Computed values

When an O atom (neighbours Zn at 1.93 Å (which has 3 O), Zn at 2.04 Å (4 O), Zn at 2.06 Å (5 O), In at 2.09 Å (5 O); 2.81 Å from the defect) at an O vacancy with one H 2.3 Å away (charge 0; as H on metal; the missing O was bonded to 1 In and 3 Zn; the metals nearest to the vacant site are Zn at 1.7 Å, Zn at 1.8 Å, Zn at 1.8 Å, In at 2.3 Å and Ga at 3.6 Å) in amorphous mixed oxide of indium, gallium and zinc in the atomic proportions 1:1:4 is calculated with HSE06 on r2SCAN geometries (remark: a learned potential made the glass; it may ionize in a larger cell; this form is never the stable one in HSE06), the l = 0 component of the spin population in the atom's PAW augmentation sphere is 0.005 electrons and the p-orbital spin population in the atom's PAW sphere is 0.052 electrons. We ran LDA on (Pb, H) co-doped anatase TiO2 (1 Pb_Ti + 2 H_i in 16 f.u.) (lowest arrangement found, stress-free, space group C2, the ideal anatase cell's axes a ≤ b) (remark: the same calculation in r2SCAN+rVV10 missed its lab check) and found that its wavenumber of the soft transverse optical phonon polarised along a is 251 cm^-1, its soft phonon frequency for polarization along b is 251 cm^-1, its polar soft-mode frequency ω_SM along c is 358 cm^-1, its fraction of the a-axis ionic permittivity due to the soft mode is 0.11, its fraction of the b-axis ionic permittivity due to the soft mode is 0.11 and its c-axis soft-mode contribution normalized to the c-axis ionic dielectric constant is 0.13. When an O atom (bonded to 1 In, 1 Ga and 1 Zn; 2.69 Å from the defect) at interstitial H (charge +1; as a hydroxyl; nearest metals Zn at 2.3 Å, Zn at 2.5 Å, Zn at 2.5 Å, Zn at 2.6 Å and Ga at 2.8 Å) in amorphous mixed oxide of indium, gallium and zinc in the atomic proportions 2:1:3 is calculated with r2SCAN (remark: not checked against measurements; a learned potential made the glass; without the cell's charged background, about 0.2 eV higher per unit of positive charge; with the core hole its sign may differ), the initial-state O 1s core-level binding energy shift relative to the O average in the defect-free film is -0.27 eV and the O 1s binding energy shift in the initial-state approximation, relative to the same atom without the defect is 0.01 eV. When cod adsorbed on Al/Cu-terminated η2-CuAl(001) (axes b < c < a) (cod: 1,5-cyclooctadiene) is calculated with rev-vdW-DF2 (remark: this method missed its lab check on binding energies), the harmonic ΔG_ads at 200 °C, 10 Pa is -0.03 eV, the harmonic ΔG_ads at 300 °C, 10 Pa is 0.25 eV and the harmonic ΔG_ads at 400 °C, 10 Pa is 0.53 eV.